Computed values

| Formula | Space group | System | Functional | Remark | Result |
|---|---|---|---|---|---|
| Nb2W2Se5Te3 | P3m1 | I substituting for Te (site 1 of 3), 1 in 9 | PET-OMat-S (machine-learned potential) | doubtful: it includes the strain energy of another functional's geometry | substitutional energy 0.98 eV |
| CdZrCSe (11-20) | P3m1, no. 156 | 6.0 Å film | LDA | doubtful: it includes the strain energy of another functional's geometry | surface energy per unit area 0.66 J m⁻² |
| CaH2O2 | P-3m1, no. 164 | freestanding sheet, 3 layers | PBEsol+D3(BJ) | - | ionization potential (IP) 4.73 eV |
| Ni3PtGeSi3 | Pm, no. 6 | - | PET-OMat-S (machine-learned potential) | - | Hill shear modulus 60.36 GPa; VRH-averaged elastic modulus E 160.5 GPa; highest Γ-point phonon frequency of the simulation cell 405.6 cm-1; mixing energy relative to Ni4GeSi3 and Pt4GeSi3 in the Pm structure 1.474 meV atom⁻¹ |
| CdI2-type VTe2 | - | freestanding sheet, 2 layers | r²SCAN+rVV10 | - | density of electronic states g(E) within roughly 0.2 eV on either side of the Fermi level 0.628 states/eV per atom; spin polarization P close to the Fermi level 75.49 %; maximum spin magnetic moment on a single atom 1.594 μB |
| YFe2B2 | I4/mmm | - | MACE-MPA-0 (machine-learned potential) | - | cell volume per atom 12.4 Å3/atom |
| half-Heusler NiMnSb | - | substitutional copper impurity at the nickel site (Cu_Ni), 25% Cu | PBEsol | - | density of electronic states g(E) within roughly 0.4 eV on either side of the Fermi level 0.307 states/eV per atom; total magnetic moment per cell 16.97 μB; maximum spin magnetic moment on a single atom 3.685 μB |
| In2AlGaN4 | Pm | - | GW (G0W0 from PBE) | - | theoretical bandgap 1.86 eV |